## Cd2 Eu1 Ni4 [I4/mcm]
PBE+U results
max. atomic spin moment m$_s$: 6.740 Bohr magnetons

## Ge3 Pb1 Te4 [Cmmm]
DFT (PBE) results
calculated density: 6.645 g/cm3
mean NN distance: 3.026 Å
unit cell dimension a: 8.733 Å
b lattice parameter: 12.32 Å
cell parameter along the c axis: 4.345 Å
avg. NN distance at the Pb site (6 neighbors): 3.191 Å

## Hf1 N2 V1 [P4/mmm]
DFT (PBEsol) results
remark: doubtful
DOS spin polarization near E$_F$: 25.81 %
max. atomic spin moment m$_s$: 0.536 Bohr magnetons

## N2 Ru1 Sr1 [P4/nmm]
PET-MAD-S 1.6 (machine-learned potential) results
second-order elastic constant C$_{11}$: 114.7 GPa
second-order elastic constant C$_{12}$: 226.0 GPa
second-order elastic constant C$_{13}$: 84.40 GPa
second-order elastic constant C$_{33}$: 203.8 GPa
second-order elastic constant C$_{44}$: 46.79 GPa